DFT results

In3Se2S in C2/m, P substituting for S, 1 in 6
functional: HSE06+D3(BJ)
calculated energy gap between occupied and unoccupied states: 0.000 eV

ZrSnS2Se2 in C2/m, Cl substituting for Se (next to 1 Sn and 2 Zr), 1 in 8
functional: HSE06+D3(BJ)
calculated energy gap between occupied and unoccupied states: 0.000 eV

Bi$_{10}$Se$_3$ in R$\bar{3}$m, Te$_{\mathrm{Se}}$ (3-fold site), 1 in every 12 substituted
functional: HSEsol
calculated energy gap between occupied and unoccupied states: 0.000 eV

CdHgZnSe$_3$ in P1, Ga$_{\mathrm{Hg}}$ (site 2 of 2), 1 in every 4 substituted
functional: PBEsol+D3(BJ)
calculated energy gap between occupied and unoccupied states: 0.000 eV

Mg$_3$Nb$_6$O$_{11}$ in P$\bar{3}$m1, Mo$_{\mathrm{Nb}}$, 1 in every 12 substituted
functional: HSEsol
remark: doubtful: the run may have ended in a false, metastable or unconverged electronic or spin state
calculated energy gap between occupied and unoccupied states: 0.000 eV
M$_{tot}$ per cell: 0.500 Bohr magnetons
max. atomic spin moment m$_s$: 0.302 Bohr magnetons

HgSnAs$_2$ in I$\bar{4}$2d, Ge$_{\mathrm{Sn}}$, 1 in every 8 substituted
functional: HSE06
calculated energy gap between occupied and unoccupied states: 0.023 eV

RbTlS$_2$O$_8$ in R32
functional: DD-RSH-CAM
calculated energy gap between occupied and unoccupied states: 6.314 eV

Ag$_3$SbF$_{12}$ in P$\bar{1}$, neutral F$_{\mathrm{i}}$, 32-atom host supercell
functional: r2SCANh
remark: doubtful
calculated energy gap between occupied and unoccupied states: 0.000 eV

Pb$_2$CdSnTe$_4$ in R3m, neutral Pb$_{\mathrm{Te}}$ (next to 3 Pb and 3 Sn), 32-atom host supercell
functional: r2SCAN+rVV10
calculated energy gap between occupied and unoccupied states: 0.107 eV

ordered W$_{0.25}$Mo$_{0.75}$ in Fm$\bar{3}$m, Fe$_{\mathrm{Mo}}$ (next to 4 Mo and 4 W), with 16.7% iron
functional: LDA
remark: doubtful: the moment doesn't fit the electron count, so bands are partly filled on this k-mesh
calculated energy gap between occupied and unoccupied states: 0.000 eV

Pb2CdSeTe2 in C2/m
functional: LDA
calculated energy gap between occupied and unoccupied states: 0.000 eV

SnGe$_2$STe$_2$ in P3m1, neutral V$_{\mathrm{S}}$, 24-atom host supercell
functional: PBEsol
remark: doubtful: the moment doesn't fit the electron count, so bands are partly filled on this k-mesh
calculated energy gap between occupied and unoccupied states: 0.000 eV

β-HgS in F$\bar{4}$3m, As$_{\mathrm{Hg}}$, 1 in every 27 substituted
functional: r2SCAN+D3(BJ)-ATM
calculated energy gap between occupied and unoccupied states: 0.000 eV

Ge2Sb4Se3Te5 in Cm, I substituting for Se (next to 3 Sb), 1 in 9
functional: HSE06
calculated energy gap between occupied and unoccupied states: 0.000 eV

Si5GeSn4 in I-4m2, P substituting for Si (site 3 of 3), 1 in 15
functional: PBEsol
calculated energy gap between occupied and unoccupied states: 0.000 eV

Bi$_3$SbS$_2$Te$_4$ in P1, neutral H$_{\mathrm{i}}$, 30-atom host supercell
functional: rVV10
calculated energy gap between occupied and unoccupied states: 0.000 eV

InS in Pnnm, Zn$_{\mathrm{S}}$, 1 in every 16 substituted
functional: PBEsol
calculated energy gap between occupied and unoccupied states: 0.000 eV

GeS$_2$ in Fdd2, Rh$_{\mathrm{Ge}}$ (site 2 of 2), 1 in every 12 substituted
functional: r2SCANh
calculated energy gap between occupied and unoccupied states: 1.141 eV
M$_{tot}$ per cell: 1 Bohr magnetons
max. atomic spin moment m$_s$: 0.392 Bohr magnetons

Nb$_3$Al$_2$C in P4$_1$32, P$_{\mathrm{C}}$, 1 in every 4 substituted
functional: HSE06
calculated energy gap between occupied and unoccupied states: 0.000 eV

ordered K$_{0.5}$Na$_{0.5}$AlGe in P4mm, Si$_{\mathrm{Ge}}$ (site 2 of 2), with 6.25% silicon
functional: HSE06
calculated energy gap between occupied and unoccupied states: 0.198 eV

CuSiO$_3$ in Pmma, Fe$_{\mathrm{Cu}}$, 1 in every 8 substituted
functional: HSE06
remark: not the ground state
calculated energy gap between occupied and unoccupied states: 2.108 eV
M$_{tot}$ per cell: 11 Bohr magnetons
max. atomic spin moment m$_s$: 3.520 Bohr magnetons

orthorhombic LaTaO$_4$, Cd$_{\mathrm{Ta}}$, 1 in every 4 substituted
functional: DD-r2SCANH
calculated energy gap between occupied and unoccupied states: 2.593 eV
M$_{tot}$ per cell: 3 Bohr magnetons
max. atomic spin moment m$_s$: 0.857 Bohr magnetons

Ca$_2$TeO$_5$ in C2/c, neutral V$_{\mathrm{Te}}$, 32-atom host supercell
functional: PBEsol
calculated energy gap between occupied and unoccupied states: 0.319 eV

TiSnTe$_4$ in I$\bar{4}$, Sb$_{\mathrm{Sn}}$, 1 in every 5 substituted
functional: BEEF-vdW
calculated energy gap between occupied and unoccupied states: 0.000 eV